DFT results

1. the intermediate in the aqueous oxidation of the Si-Si bond of Si(OH)-Si under the dimer of a nine-atom cage cut from Si(100) and capped with H (a cluster model of silicon) by peracetic acid, 3 further explicit waters, etchant at 1 mol/L, multistep oxidation; at this point: adduct: ωB97M-V/SMD//B3LYP-D4 Wiberg bond order between the central Si and the leaving Si 0.85, IAO partial charge of the central Si 0.76 e, q_IAO(leaving Si) 0.16 e
2. second transition state in the aqueous cleavage of the Si-Si bond of Si(SiH3)F2-SiH3 (a cluster model of silicon) by H3PO4, 3 further explicit waters, etchant at 1 mol/L, associative path; at this point: Si-Si breaks and 2 H transfers: ωB97M-V/SMD//B3LYP-D4 Wiberg bond order between the central Si and the leaving Si 0.32, IAO partial charge of the central Si 1.49 e, q_IAO(leaving Si) -0.12 e
3. intermediate in the aqueous cleavage of the Si-Si bond of Si(OH)3-SiH3 (a cluster model of silicon) by water (helped by H3PO4), 3 further explicit waters, etchant at 1 mol/L, associative path; at this point: adduct: ωB97M-V/SMD//B3LYP-D4 Wiberg bond order between the central Si and the leaving Si 0.81, IAO partial charge of the central Si 1.56 e, q_IAO(leaving Si) 0.18 e
4. first transition state in the aqueous oxidation of the Si-Si bond of SiH2(OH)-Si(OH)3 (a cluster model of silicon) by H2O2, 3 further explicit waters, etchant at 1 mol/L, multistep oxidation; at this point: Si-O forms and 2 H transfers: ωB97M-V/SMD//B3LYP-D4 Wiberg bond order between the central Si and the leaving Si 0.85, IAO partial charge of the central Si 0.78 e, q_IAO(leaving Si) 1.46 e, WBI of the forming Si–O bond 0.37
5. first intermediate in the aqueous cleavage of the Si-Si bond of Si(OH)-Si across the dimer of a nine-atom cage cut from Si(100) and capped with H (a cluster model of silicon) by HF2⁻, 3 further explicit waters, etchant at 1 mol/L, associative path; at this point: adduct: ωB97M-V/SMD//B3LYP-D4 Wiberg bond order between the central Si and the leaving Si 0.90, IAO partial charge of the central Si 0.78 e, q_IAO(leaving Si) -0.02 e, Wiberg bond index (WBI) for the new Si-F bond 0.31
6. the second transition state in the aqueous cleavage of the Si-Si bond of Si(OH)2-Si on an edge of a ten-atom cage cut from silicon and capped with H, as on a (100) face (a cluster model of silicon) by F⁻, 3 further explicit waters, etchant at 1 mol/L, associative path; at this point: Si-Si breaks: ωB97M-V/SMD//B3LYP-D4 Wiberg bond order between the central Si and the leaving Si 0.32, IAO partial charge of the central Si 1.50 e, q_IAO(leaving Si) -0.36 e
7. the first transition state in the aqueous cleavage of the Si-Si bond of SiH2(OH)-Si(SiH3)(GeH3)2 (a cluster model of SiGe) by OH⁻, 3 further explicit waters, etchant at 1 mol/L, direct path with no adduct; at this point: Si-O forms, Si-Si breaks and H transfer: ωB97M-V/SMD//B3LYP-D4 Wiberg bond order between the central Si and the leaving Si 0.81, IAO partial charge of the central Si 0.98 e, q_IAO(leaving Si) -0.18 e, WBI of the forming Si–O bond 0.24
8. the first transition state in the aqueous cleavage of the Si-Si bond of SiH(GeH3)2-SiH3 (a cluster model of SiGe) by F⁻, 3 further explicit waters, etchant at 1 mol/L, associative path; at this point: Si-F forms: ωB97M-V/SMD//B3LYP-D4 (remark: the vibrations don't confirm a saddle) Wiberg bond order between the central Si and the leaving Si 0.98, IAO partial charge of the central Si 0.35 e, q_IAO(leaving Si) 0.37 e, WBI of the forming Si–F bond 0.21